DFT results

an optimally tuned hybrid with spin-orbit coupling predicts that CdP2O6 (C2/c) has a calculated band-gap energy of 8.31 eV.
PBEsol gives Si: the Si(001) surface with 1 C, 2 Ge and 1 H added, structure 880b75 an energy change from the start of -1.92 eV.
r2SCAN+rVV10 predicts that tetragonal S4 Tl2 Zn3 (#115) has a D_calc of 6.13 g/cm^3, an energy relative to the most stable decomposition products of 43 meV/atom and an E_coh of 3.20 eV/atom.
r2SCAN predicts that a (001) slab of monoclinic Al3 Co1 O6 (#7) (spin-unpolarized) (remark: may be polar) has a surface energy γ of 2.00 J m-2.
LDA predicts that As/Ge(111) at +2.5% strain has a grafting reaction energy of 0.210 eV per site, an ionisation energy of 5.27 eV and an electron affinity χs of 5.27 eV.
r2SCAN+rVV10 predicts that orthorhombic Ba3 P2 (#62) has an E_form of -1.24 eV/atom. In experiments on Ba3 P2 (phase not stated), the formation enthalpy is -118 kcal/mol, or -1.02 eV/atom (298 K).
PBE predicts that Th4Sn3 (I-43d) has an E_form of -0.48 eV/atom.
r2SCAN+rVV10 predicts that SrLa2C6 (Fmmm) has an E_form of -0.26 eV/atom.